Q: What does r2SCAN+SOC give for orthorhombic Al₂CdO₄ in #74?
A: The electron effective mass is 0.32 electron masses.

Task: estimate the PBEsol result for tetragonal Bi₂Ba₅OSe in #123.
Answer: calculated smallest direct gap 0.410 eV

Task: estimate the GFN1-xTB (tight binding) result for In2GaP3 in P-4m2.
Answer: volume 24.9 Å³ per atom

Task: estimate the r²SCAN result for trigonal AlInBaF₆ in #149.
Answer: volume 18.3 Å³ per atom

Q: What does r²SCAN give for triclinic Ba₄Si₂N₄Br₂ICl in #1?
A: The formation energy is -1.51 eV per atom.

Task: estimate the PET-OMat-S (machine-learned potential) result for monoclinic MoWP₂As₂ in #8 (+0.75% biaxial strain in the (010) plane).
Answer: volume 16.1 Å³ per atom

Q: What does r²SCAN give for tetragonal AuNi₃ in #139 (on the lattice of Ni3Cu)?
A: The density of states within about 0.2 eV of the Fermi level is 1.256 states/eV per atom, the spin polarisation near the Fermi level is -76.53 % and the largest spin moment on one atom is 0.611 μB.

Q: What does OFR2 give for Ca2IrGaO6 in C2/m?
A: The volume is 11.3 Å³ per atom.

Q: What does r²SCAN give for hexagonal AlAgZr in #189?
A: The volume is 18.7 Å³ per atom.

In the lab, unstrained SnCdP2 (chalcopyrite, I-42d) shows a band gap of 1.17 eV.
Q: What does HSE06 give for chalcopyrite SnCdP₂ (+3% biaxial strain in the (001) plane)?
A: The calculated band gap is 0.95 eV.

Task: estimate the PBEsol result for orthorhombic NiCo₂Ti₃Si₃ in #38.
Answer: volume 12.6 Å³ per atom

Task: estimate the HSE06 result for rhombohedral TiCr₂NiO₆ in #146.
Answer: largest spin moment on one atom 2.626 μB

Q: What does HSE06 give for cubic Co₃W in #223 (spins alternating (111) planes)?
A: The calculated band gap is 0.00 eV.

Task: estimate the r2SCAN+rVV10 result for In2Ga3Al3As8 in P3m1 (remark: doubtful: it includes the strain energy of another functional's geometry).
Answer: formation energy -0.45 eV per atom

Q: What does PBEsol give for InAl4N2As3 in I-4m2?
A: The density of states within about 0.2 eV of the Fermi level is 0.130 states/eV per atom, the shear modulus (Hill average) is 33.96 GPa, the Young's modulus (Hill average) is 91.07 GPa, the elastic constant C11 is 140.8 GPa, the elastic constant C12 is 84.89 GPa and the elastic constant C13 is 80.71 GPa.

Q: What does PBEsol give for orthorhombic RhCoFeV in #47?
A: The density of states within about 0.2 eV of the Fermi level is 0.872 states/eV per atom, the mean Fermi velocity is 3.303 10⁵ m/s, the spin polarisation near the Fermi level is -9.52 %, the largest spin moment on one atom is 1.567 μB, the magnetocrystalline anisotropy per volume (positive for an easy axis) is -0.246 MJ/m³ and the orbital moment of the most magnetic element is 0.047 μB.

Task: estimate the Stillinger-Weber (force field) result for trigonal Zn₄Cd₂Se₃Te₃ in #156 (remark: without LO-TO splitting).
Answer: highest zone-center phonon 310 cm⁻¹

Task: estimate the r²SCAN result for tetragonal GaZn₃Sr in #107 (+0.75% biaxial strain in the (110) plane).
Answer: volume 20.2 Å³ per atom

Q: What does r²SCAN give for monoclinic Ge₆Si₅C₃ in #8?
A: The shortest distance from Si to its first shell of neighbours is 1.912 Å and the longest distance from Si to its first shell of neighbours is 2.350 Å.

Task: estimate the PBEsol result for tetragonal MoZr₄N₄ in #87 (-1.5% biaxial strain in the (001) plane).
Answer: density of states within about 0.2 eV of the Fermi level 0.207 states/eV per atom, energy relative to the unstrained cell 11.75 meV/atom and mean in-plane stress, positive in tension -10.23 GPa

Q: What does HSE06 give for NbCu2Al in P4/mmm (remark: doubtful)?
A: The density of states within about 0.2 eV of the Fermi level is 0.365 states/eV per atom and the mean Fermi velocity is 8.139 10⁵ m/s.

Q: What does MACE-MPA-0 (machine-learned potential) give for cubic GaFeMn₆N₂ in #225?
A: The bulk modulus is 127 GPa.

Q: What does PBEsol give for orthorhombic Ga₂ZnCu in #63 (remark: without LO-TO splitting)?
A: The highest zone-center phonon is 219 cm⁻¹.

Task: estimate the r²SCAN result for tetragonal NbCu₃Se₄ in #121.
Answer: bulk modulus 71 GPa